Simulation summary

CaTl3 (Pm-3m)
functional: PET-OMAD-S (machine-learned potential)
speed of sound (longitudinal, polycrystalline): 2.403 km/s
vt (polycrystal): 1.250 km/s
elastic Debye temperature θD: 138.9 K

C15 HfMo2
functional: PET-OMAD-S (machine-learned potential)
speed of sound (longitudinal, polycrystalline): 4.584 km/s
vt (polycrystal): 2.007 km/s
elastic Debye temperature θD: 259.6 K